With r2SCAN, we obtain for hexagonal KGdO₂ (P6₃/mmc, #194) a V/N of 16.6 A^3/atom.
Calculations on tetragonal Ti₂Pt₂GaSb (I4̄2d, #122) with r2SCAN shifted to the HSE06 gap yield a refractive index in the long-wavelength limit of 4.05, a high-frequency relative permittivity of 16.4, a refractive index at 589 nm of 5.63, a static electronic birefringence of 0.002, a birefringence at a wavelength of 589 nm of 0.134 and an optical absorption edge at 1 μm⁻¹ (direct transitions only) of 1.78 eV.